| formula | space group | theory | net magnetic moment [μB per atom] |
|---|---|---|---|
| Sn₃InCaSb₃ | Pm-3m, No. 221 | r2SCAN+rVV10 | 0.0 |